| formula | symmetry | system | functional | remark | heat of formation [eV atom⁻¹] |
|---|---|---|---|---|---|
| triclinic C$_7$H$_7$NO$_3$Se | P$\bar{1}$ | - | r2SCAN+rVV10 | - | -0.1 |
| tetragonal AuAlSiSe$_4$ | I$\bar{4}$ | - | HSE06 | - | -0.6 |
| chromium gallium carbide MAX phase | - | - | PBEsol | - | -0.2 |
| trigonal Pb$_3$SnCd$_2$Te$_6$ | P$\bar{3}$m1 | P$\bar{3}$m1 site ordering, fraction of unlike pairs = 17% | HSE06 | - | -0.4 |
| tetragonal Au$_{15}$AgSn$_4$ | P4/mmm | - | LDA | doubtful: it includes the strain energy of another functional's geometry | 0.0 |
| monoclinic C$_2$CdN$_2$Se$_2$ | P2$_1$/c | - | LDA | doubtful: it includes the strain energy of another functional's geometry | 0.3 |
| trigonal InGa$_2$Al$_3$As$_6$ | P3m1 | - | r²SCAN | - | -0.5 |
| PbZrSe3 | Pnma | - | PBEsol | - | -1.0 |
| orthorhombic NTe | Cmcm | - | rev-vdW-DF2 | doubtful: two programs disagree under rev-vdW-DF2 | 0.8 |
| HfTa3W4 | P4/mmm | - | PET-OMat-S (machine-learned potential) | - | 0.0 |
| rhombohedral RuCo$_3$Cu | R3m | - | MS1 | doubtful: it includes the strain energy of another functional's geometry | 0.1 |
| trigonal LaPtSbO$_6$ | P312 | - | SCAN | doubtful: it includes the strain energy of another functional's geometry | -2.1 |
| triclinic C$_{14}$H$_{14}$Br$_2$N$_2$OZn | P$\bar{1}$ | - | rVV10 | - | -0.2 |
| monoclinic Al$_4$SiO$_8$ | C2/m | - | r²SCAN | - | -3.2 |
| TiAuAg | I4mm | - | TM | - | -0.2 |
| orthorhombic W$_5$Ni | Cmmm | - | HSE06 | - | 0.2 |